dissociative electron attachment to gas-phase CoOBr yielding CoBr⁻ + O
functional: PBE0-D3(BJ)//ωB97X-D3(BJ)
remark: not checked against measurements; a ground state's spin is unsure
thermochemical threshold at 0 K: 2.60 eV

gaseous tetrakis(dimethylamino)silane (Si(NMe2)4), C atom (bonded to 3 H and N; one of 8 alike), free gas-phase molecule
functional: r2SCAN+rVV10
minimum C–H bond length: 1.09 Å
longest C–H bond length: 1.10 Å
bond distance R(C–N): 1.45 Å